1. BaZnIn (C2/m), neutral Zn interstitial, 24-atom cell: r2SCAN average DOS within approximately ±0.4 eV of the Fermi level 0.555 states/eV per atom